Simulation summary

SrNd2O4 [Fd-3m] by a thermal average over PBEsol's bands (fitted to HSE06's) → electron conductivity mass m*c from the HSE06 band structure 0.466 m₀
stannite CuZn2InSe4 by a thermal average over PBEsol's bands (fitted to HSE06's) → electron conductivity mass m*c from the HSE06 band structure 0.127 m₀